DFT results

Calculations on S-site Br (site 5 of 6) in MoW₃S₆Se₂ (Pm, No. 6) (1 in 12) with r2SCAN+rVV10 yield a theoretical maximum gap around the Fermi energy of 0.522 eV and a theoretical energy separation between the highest filled and lowest empty states of 0.000 eV.